Simulation summary

Crystal, Space group, Theory, Spin splitting ΔEVB [meV], Conduction-band spin splitting [meV]
Mg3SnTe4, I-42m, r2SCAN + spin-orbit coupling, 32, 0.00